First-principles data

A surface Cu atom (bonded to 9 Cu, and to Cl of the adsorbate; level with the adsorbate-free surface's top heavy atom; one of 4 alike) beside reacted Si(nPr)Cl3 (split into C3H7Cl2Si (on Cu) and Cl (on Cu)) on bare Cu(111) surface (coverage 1.14 per nm²) was studied in r2SCAN on r2SCAN+rVV10 geometries (remark: other products may be lower), where its ground-state q$_{Bader}$(Cu) equals 0.13 e, its final-state partial charge on Cu from Bader analysis, including the charge of the core hole equals 0.63 e and its full span of initial-state Cu 2p3/2 XPS shifts within the set of like atoms (highest − lowest) equals 0.07 eV.